trigonal Sn2TeSe6 in P-31m was studied in r2SCAN+D3(BJ), where its average volume per atom equals 27.0 Å³ per atom.

hexagonal Cu2Cd2SiGe in P-6m2 was studied in vdW-DF-cx, where its average volume per atom equals 17.1 Å³ per atom.

tetragonal GaIr2Ca2Si in P4mm was studied in HSE06, where its average volume per atom equals 20.4 Å³ per atom.

Within HSE06, tetragonal In4AgNi in P4/mmm (at 3 GPa) is found to have an average volume per atom of 20.9 Å³ per atom.